DFT results

* NiCo₂Si₆ (P3̄m1, #164), indium atom occupying a silicon lattice site (next to 1 Co and 3 Ni), x_In = 16.7%: r2SCAN average DOS within approximately ±0.4 eV of the Fermi level 0.321 states/eV per atom